DFT-r2SCAN predicts that S substituting for Ru at the metastable form of the coincidence interface of RuAl(110) with O-terminated α-quartz SiO2(0001) (one solute atom per 1.26 nm², matched at 10:6 surface cells, rotated by 0°, SiO2 strained by 1.1% and -1%) (remark: not checked against measurements; an idealized interface, with no sites tried inside the SiO2; the partner has distorted; the clean interface may be only metastable; a lower, rearranged form isn't counted; the host has moments that may be an artifact; the interface was relaxed in a higher electronic state; the conductor would break within itself first; the fracture surfaces are metastable; the bare oxygen-rich face may have a lower form) has a ΔEFS of a substitutional solute, bulk RuAl site to RuAl fracture surface (negative if bound) of -4.24 eV. DFT-r2SCAN predicts that substitutional P on Ru sites at the RuAl(110)/TiN(111) interface (Ti-terminated TiN) (one solute atom per 1.64 nm², matched at 13:21 surface cells, rotated by 11.3°, TiN strained by 1.7% and -1.2%) (remark: not checked against measurements; an idealized interface, with no sites tried inside the TiN; a lower, rearranged form isn't counted; the conductor would break within itself first) has a surface segregation energy from a substitutional site in bulk RuAl to the TiN fracture surface (negative if favorable) of -2.68 eV.